{"compound": "ferroelectric orthorhombic hafnium dioxide", "system": "carbon replacing oxygen, charge +3, spin 1/2, on the O site with 4 Hf at a mean 2.18 Å, about C1 symmetry, nucleus: Hf with 6 O at 2.05 to 2.18 Å and 1 C at 2.35 Å, 2.35 Å from the atom with the most spin", "method": "HSE06", "remark": "the electron may be partly the host's own; the isotropic part lacks core polarization", "¹⁷⁷Hf isotropic hyperfine parameter a_iso [MHz]": 5.07, "axial part (A∥ − A_iso)/2 of the ¹⁷⁷Hf hyperfine tensor [MHz]": 4.28}